Computed values

compound; space group; theory; frequency ω of the strongest infrared-active mode [1/cm]; integrated intensity of the strongest infrared absorption band [km/mol]; total infrared intensity [km/mol]; max. polar LO freq. [1/cm]; measured
TiAg2BaSe3S; P1; r²SCAN+rVV10 and r²SCAN; 415; 797; 2125; 444; -
MgGeN2; I-42d; r²SCAN; 604; 1658; 3605; 818; -
AgLaSrSe2S; Cmcm; r²SCAN+rVV10 and r²SCAN; 133; 366; 1606; 256; -
SrTi3B4O12; C2; r²SCAN+U and HSE06; 1328; 3613; 27125; 1460; -
MnKSb; P4/nmm; r²SCAN+rVV10 and HSE06; 173; 214; 316; 202; -
V3TlO8; P21/m; r²SCAN; 493; 2418; 13762; 1059; -
NASICON-type MnTi4P6O24; -; r²SCAN+U and HSE06; 948; 12249; 53568; 1283; -
ZnS; P3m1; r²SCAN; 274; 345; 535; 343; ZnS (sphalerite, F-43m): zone-centre LO phonon = 350 cm⁻¹ (298 K, natural grains in sulfide ore, Raman)
Ag2SrBaP2; P-3m1; r²SCAN+rVV10 and r²SCAN; 227; 1474; 2358; 271; -
Tl2Co(H2P2O7)2·2H2O; P-1; r²SCAN+U and HSE06; 2616; 8707; 37716; 3438; -
α-EuB3O6; -; PBEsol+U; 1401; 2457; 10075; 1547; -
La2SrF8; Cm; r²SCAN; 249; 688; 3187; 457; -
CdSr2As2; Cmc21; r²SCAN+rVV10 and r²SCAN; 146; 268; 1186; 213; -
Mo5Cu4O17; P-1; r²SCAN; 582; 7679; 23055; 904; -
Na3K2P3O10; C2/c; r²SCAN; 878; 1533; 7999; 1240; -
beta-AlGaO3; -; r²SCAN; 601; 826; 3559; 851; -
PtSr2O4; I41/acd; r²SCAN; 633; 2047; 4573; 707; -
WScN3; P21/m; r²SCAN; 633; 4221; 11114; 977; -
AgYF4; P4/mmm; r²SCAN; 211; 843; 1568; 442; -
Pb2BO3Br; P321; r²SCAN; 1216; 3121; 5237; 1272; -
K2VO2(PO4); P21/c; r²SCAN; 992; 1166; 4812; 1211; -
CaCO3; P-1; r²SCAN; 1481; 1451; 3815; 1622; -
AlScAg2Te4; I-4; r²SCAN+rVV10 and r²SCAN; 298; 531; 1669; 316; -
BiSrBa3O6; R-3; r²SCAN; 280; 1403; 8244; 497; -